First-principles data

We ran vdW-DF-cx on cubic perovskite BaNbO₃ (No. 221) and found that its density of states within about 0.2 eV of the Fermi energy is 0.247 states/eV per atom.

When B2 ZrZn is calculated with r²SCAN, the density of states within about 0.2 eV of the Fermi energy is 0.234 states/eV per atom and the ρ0λ averaged over transport directions is 61.36 10⁻¹⁶ Ω m².

We ran HISS on D019 Ni₃In and found that its density of states within about 0.2 eV of the Fermi energy is 0.236 states/eV per atom, its degree of spin polarisation around EF is -9.92 % and its maximum spin magnetic moment on a single atom is 0.815 μB.

We ran HSE on trigonal AgGeBi (No. 156) (remark: doubtful: the cell's symmetry or starting geometry may have kept it from a lower structure) and found that its density of states within about 0.2 eV of the Fermi energy is 0.342 states/eV per atom and its mean carrier speed at the Fermi energy is 9.461 10⁵ m/s.

We ran rSCAN on trigonal Ti₃S₅Te (No. 157) and found that its density of states within about 0.2 eV of the Fermi energy is 0.161 states/eV per atom.

When hexagonal Sc₃AuZn₃Si₂ (No. 189) is calculated with GGA-PBEsol, the density of states within about 0.2 eV of the Fermi energy is 0.246 states/eV per atom, the Voigt–Reuss–Hill shear modulus is 69.23 GPa, the isotropic Young's modulus in the Voigt–Reuss–Hill (VRH) scheme is 172.6 GPa, the elastic tensor component C11 is 188.6 GPa, the elastic tensor component C12 is 57.08 GPa and the elastic tensor component C13 is 85.93 GPa.

When rhombohedral SrCuZnGa (No. 160) is calculated with r2SCAN+rVV10, the density of states within about 0.2 eV of the Fermi energy is 0.553 states/eV per atom and the mean carrier speed at the Fermi energy is 5.106 10⁵ m/s.

We ran vdW-DF-cx on tetragonal HfTiZn (No. 129) and found that its density of states within about 0.2 eV of the Fermi energy is 0.975 states/eV per atom.

We ran HISS on orthorhombic TaP (No. 62) and found that its density of states within about 0.2 eV of the Fermi energy is 0.258 states/eV per atom.

When tetragonal BaPdInSi₂ (No. 107) is calculated with rev-vdW-DF2, the density of states within about 0.2 eV of the Fermi energy is 0.347 states/eV per atom.

When monoclinic Mn₂Fe₂PdCo (No. 10) is calculated with GGA-PBEsol (remark: doubtful), the density of states within about 0.2 eV of the Fermi energy is 1.256 states/eV per atom, the degree of spin polarisation around EF is -8.81 %, the Voigt–Reuss–Hill shear modulus is 135.4 GPa, the isotropic Young's modulus in the Voigt–Reuss–Hill (VRH) scheme is 312.7 GPa, the maximum spin magnetic moment on a single atom is 1.283 μB and the ν (Hill average) is 0.155.

When rhombohedral ZnTlAsSe (No. 160) is calculated with r2SCAN+D4, the density of states within about 0.2 eV of the Fermi energy is 0.024 states/eV per atom.

We ran AM05 on L12 Cu₃Al (No. 221) and found that its density of states within about 0.2 eV of the Fermi energy is 0.293 states/eV per atom and its mean carrier speed at the Fermi energy is 10.72 10⁵ m/s.

When monoclinic LiSeSbS (No. 6) (fixed LiSeAsS cell) is calculated with GGA-PBEsol, the density of states within about 0.2 eV of the Fermi energy is 0.021 states/eV per atom.

When La2ScCu (P4mm) (on the lattice of La2ScAg) is calculated with N12, the density of states within about 0.2 eV of the Fermi energy is 1.647 states/eV per atom, the mean carrier speed at the Fermi energy is 2.181 10⁵ m/s, the ħω_p (directional average) is 3.310 eV, the Drude ħω_p (ab-plane component) is 3.540 eV, the Drude plasma energy ħω_p along the c axis is 2.795 eV and the ρ0λ averaged over transport directions is 13.36 10⁻¹⁶ Ω m².

We ran WC on orthorhombic Ni₃S (No. 63) ((001) in-plane biaxial strain of +4.5%) and found that its density of states within about 0.2 eV of the Fermi energy is 1.181 states/eV per atom.

When monoclinic PdAu₂ (No. 12) is calculated with GGA-PBEsol, the density of states within about 0.2 eV of the Fermi energy is 0.376 states/eV per atom.

When rhombohedral Ta₃W₂ (No. 166) is calculated with LDA, the density of states within about 0.2 eV of the Fermi energy is 0.805 states/eV per atom.

We ran optB88-vdW on Z-phase TaCrN and found that its density of states within about 0.2 eV of the Fermi energy is 0.362 states/eV per atom.

When TaO (P4/nmm) is calculated with LDA (VWN), the density of states within about 0.2 eV of the Fermi energy is 0.601 states/eV per atom and the mean carrier speed at the Fermi energy is 4.274 10⁵ m/s.

When TiNbAl6 (P4/mmm) is calculated with WC+SOC, the density of states within about 0.2 eV of the Fermi energy is 0.294 states/eV per atom.

When monoclinic Ga₂InSbTe₆ (No. 8) is calculated with rVV10, the density of states within about 0.2 eV of the Fermi energy is 0.167 states/eV per atom.

When tetragonal ordered Hf₀.₅Ti₀.₅N (No. 141) is calculated with GGA-PBEsol, the density of states within about 0.2 eV of the Fermi energy is 0.375 states/eV per atom, the Voigt–Reuss–Hill shear modulus is 179.4 GPa, the isotropic Young's modulus in the Voigt–Reuss–Hill (VRH) scheme is 444.5 GPa, the elastic tensor component C11 is 632.0 GPa, the elastic tensor component C12 is 113.4 GPa and the elastic tensor component C13 is 115.4 GPa.

When Zr4PdAg (Cmmm) (on the lattice of Zr4PdCu) is calculated with r²SCAN, the density of states within about 0.2 eV of the Fermi energy is 0.523 states/eV per atom, the ħω_p (directional average) is 3.746 eV and the ρ0λ averaged over transport directions is 19.27 10⁻¹⁶ Ω m².